Computed values

The etch step (*N)2(*NH)Si(NH2) + HCl(g) → (*N)2(*NH)SiCl + NH3(g) (HCl replacing NH2) on β-Si3N4(0001) passivated by 6.0 NH2 and 6.0 NH per nm² (1.50 nm² surface cell) was studied in ωB97M-V//r2SCAN+rVV10 (remark: not checked against measurements), where its net reaction energy including product desorption, relative to the separated reactants equals -0.46 eV, its ΔE_rxn (separated reactants → adsorbed products, before desorption) equals -0.72 eV and its product desorption energy equals 0.26 eV. bare tetragonal SrTiO3(001), SrO-ended, after 2.5 O per nm² were each replaced by 2 Br (1.21 nm² surface cell) was studied in r2SCAN+rVV10 (remark: a rebuilt layer, which a real surface needn't reach), where its Q_Bader (mean, before modification) of surface Sr that ends up bonded to 2 added Br equals 1.61 e, its mean QTAIM (Bader) atomic charge of surface Sr in the modified surface, 2 added Br attached equals 1.60 e, its average backbond length to O before the modification for surface Sr bound to 2 of the added Br (intact backbonds only) equals 2.662 angstrom and its average backbond length to O after the modification for surface Sr bound to 2 of the added Br (intact backbonds only) equals 2.662 angstrom. a Si vacancy near the interface of pseudomorphic Ge on Si(001) (depth 0.7 Å in Si (interface 1), 2 Ge + 2 Si coordination) was studied in DFT-r2SCAN (remark: one site in one model; a nearby site is lower; a lower state of another sort isn't counted; the same calculation in HSE06 missed its lab check), where its effective U for charge state -1 equals 0.23 eV. The reaction O-Ge(OMe)3* + H2O → O-Ge(OH)(OMe)2* + MeOH (co-reactant's ligand exchange; following O-H* + Ge(OMe)4 → O-Ge(OMe)3* + MeOH; the grafted Ge is bonded to one O of the surface) on α-cristobalite SiO2(101) slab with 4.9 single Si–OH groups per square nanometer of surface (1.63 nm² supercell) was studied in transition-state theory on r2SCAN+rVV10 (remark: this method missed its lab check on barriers; a higher saddle may lie on the way; the products lie above the transition state), where its log10 of the barrier-crossing rate in s⁻¹ per vacant site from the gas phase at 100 °C and 1 Torr equals 1.3, its log10 of the barrier-crossing rate in s⁻¹ per vacant site from the gas phase at 200 °C and 1 Torr equals 1.4, its log10 of the barrier-crossing rate in s⁻¹ per vacant site from the gas phase at 300 °C and 1 Torr equals 1.5, its log10 of the barrier-crossing rate in s⁻¹ per vacant site from the gas phase at 400 °C and 1 Torr equals 1.7, its log10 k for the surface reaction of the adsorbed reactant (k in s⁻¹, 100 °C) equals 2.7 and its log10 k for the surface reaction of the adsorbed reactant (k in s⁻¹, 200 °C) equals 4.9. gaseous CoCp (name: (cyclopentadienyl)cobalt) was studied in G0W0@ωB97X-D3(BJ)//ωB97X-D3(BJ) (remark: not checked against measurements), where its binding energy of occupied level 7, counted from the highest, with levels of like energy grouped equals 10.1 eV, its binding energy of occupied level 8, counted from the highest, with levels of like energy grouped equals 12.7 eV, its binding energy of occupied level 9, counted from the highest, with levels of like energy grouped equals 12.9 eV, its binding energy of occupied level 10, counted from the highest, with levels of like energy grouped equals 13.4 eV, its binding energy of occupied level 11, counted from the highest, with levels of like energy grouped equals 13.5 eV and its binding energy of occupied level 12, counted from the highest, with levels of like energy grouped equals 17.2 eV. Within LAK on r2SCAN geometries, an O atom (bonded to 3 In and 1 Zn; 2.37 Å from the defect) at an O vacancy holding one H (charge -1; as H on metal; the missing O was bonded to 2 In, 1 Ga and 1 Zn; nearest metals Zn at 1.8 Å, Ga at 2.0 Å, In at 2.2 Å, In at 2.6 Å and In at 3.3 Å) in amorphous In-Ga-Zn-O (In:Ga:Zn = 3:2:1) (remark: such values missed their lab check; a learned potential made the glass; it may ionize in a larger cell; metals trap two of the electrons, and in HSE06 such forms are almost never as stable as charge +1; includes a lasting rearrangement of the glass) is found to have a ¹⁷O NMR quadrupolar coupling parameter C_Q of -2.42 MHz. Pt_Si–H complex near the SiO2/Si(001) interface (model 3) (3.4 Å from interface 1 on the Si side) was studied in DFT-HSE06 (remark: one site in one model; the passivant doesn't stay bonded at the defect; not checked against measurements), where its binding energy E_b referenced to an isolated H atom, positive for a bound state, with the defect charge unchanged at 0 equals 2.13 eV. Within r2SCAN+rVV10 + harmonic transition-state theory on rescaled rev-vdW-DF2 geometries and vibrations, nitrogen outdiffusion at the platinum (111) surface (adsorbed nitrogen at 10.6 atoms per nm² (5 per cell), only the most loosely bound atom below the surface, moving from its most favorable site between 2.15 and 4.3 Å deep to the most favorable one at most 2.15 Å deep) (remark: not checked against measurements) is found to have a log₁₀ k (T = 200 °C, k in s⁻¹) of -7.0, a log₁₀ k (T = 300 °C, k in s⁻¹) of -3.4 and a log₁₀ k (T = 400 °C, k in s⁻¹) of -0.9. Within PBEsol + non-self-consistent spin-orbit coupling on rescaled r2SCAN geometries, a free-standing 1.79 nm thick (001) film of PtSi in Pnma (24-atomic-layer slab, both surfaces Si-terminated, unrelaxed spacing of 0.66 Å to the subsurface Pt layer, T = 300 K, transport along [100]) (remark: not checked against measurements) is found to have a width-normalized ballistic conductance of 7.89 G₀/nm, a Sharvin conductance per unit cross section G_Sh/A of 0.344 ×10¹⁵ S/m², a ratio of ballistic conductance per cross-sectional area to that of the bulk of 0.763 and a ratio of electrical conductivity to that of the bulk for a common constant relaxation time of 0.603. Within PBEsol on HSE06 geometries, a Si–Nb defect pair (Si_Hf–Nb_Hf) in monoclinic HfO2 (spin-1/2 center with charge 0 and roughly C1 symmetry) is found to have a spin population summed over all Hf atoms of 0.10 electrons, a spin population summed over all Nb atoms of 0.67 electrons, a spin population summed over all O atoms of 0.23 electrons and a spin population summed over all Si atoms of 0.00 electrons. A substitutional Nb impurity at the Ru site in RuTi in Pm-3m was studied in DFT-r2SCAN, where its Nb Bader charge equals -0.30 e, its magnetic moment on the Nb atom equals 0 μB, its defect relaxation volume equals 4.5 Å³, its d_min(Nb-Ti) equals 2.66 angstrom and its d_min(Nb-Ru) equals 3.11 angstrom. A vacancy–S defect pair (V_Ga–S_O) in monoclinic Ga2O3 (charge 0, spin 1/2, on the Ga site with 4 O at a mean 1.84 Å and the O site with 3 Ga at a mean 1.87 Å, about C1 symmetry, nucleus: Ga with 6 O at 1.95 to 2.13 Å, 3.43 Å from the atom with the most spin) was studied in DD-PBE0 on HSE06 geometries (remark: a lower, rearranged state exists; the isotropic part lacks core polarization), where its Fermi contact term for ⁶⁹Ga equals -27.4 MHz and its ⁶⁹Ga anisotropic hyperfine parameter b (A∥ = a + 2b) equals 0.20 MHz. HCOOH adsorbate on a clean wurtzite ZnO(10-10) slab (coverage 0.75 per nm², reacted: split into CHO2 (on Zn) and H (on O), 1 O-H bond opened) was studied in rev-vdW-DF2//r2SCAN+rVV10 (remark: other products may be lower), where its reactive adsorption energy E_ads vs. gas-phase adsorbate (more negative = stronger binding) equals -2.10 eV. Within rev-vdW-DF2, the decomposition of surface-bound CHCCHC to 2 surface-bound CHC fragments on the Ir(100) facet is found to have a C–C distance at the transition state (breaking bond) of 1.84 angstrom, an absolute value of the transition-state imaginary frequency, frozen slab of 372 cm-1, a q_Bader(ads) at the TS of -0.74 e and a change in forward activation energy on including zero-point energy of -0.09 eV. Within DFT-HSE06, the O interstitial at the SiO2/Si0.5Ge0.5(001) interface (Si0.5Ge0.5 strained to Si) (0.3 Å into the amorphous SiO2 from interface 1, bonded to 2 Si at charge 0, bonded to 2 Si at charge -2, Fermi level at the VBM of Si0.5Ge0.5, against O2 molecules) (remark: one site in one model; not checked against measurements) is found to have a ΔE_f, charge state 0 of -3.73 eV. Within DFT-r2SCAN, a Zr-vacancy complex (V_Ta–Zr_Ta) in body-centered cubic Ta (most stable configuration on the diffusion path) (remark: the same calculation in PBEsol missed its lab check) is found to have a defect relaxation volume of -4.4 Å³.